cubic barium titanium oxide (Ba3TiO5) (P-43m) was studied in MACE-MPA-0 (machine-learned potential), where its lowest zone-center optical phonon frequency (negative if imaginary) equals 56.35 cm-1.
orthorhombic carbon diselenide (Cmce) (at a pressure of 3 GPa) was studied in HISS, where its CBM effective mass equals 0.65 m_e.